{"formula": "hydroxylated hexagonal La2O3(0001) with a surface OH concentration of 10.0 × 10¹⁴ cm⁻²", "case": "reaction O-Zr(NMe2)3* + H2O → O-Zr(NMe2)2(OH)* + HNMe2 (co-reactant's ligand exchange; following O-H* + Zr(NMe2)4 → O-Zr(NMe2)3* + HNMe2; the grafted Zr is bonded to one O and two OH of the surface), 1.20 nm² cell", "xc": "r2SCAN+rVV10", "remark": "the saddle covers only a later part of the step", "Bader charge of reacting Zr (TS) [e]": 2.55, "Bader charge of reacting N (TS) [e]": -1.09, "Bader charge of reacting O (TS) [e]": -1.27, "Bader charge of reacting H (TS) [e]": 0.39}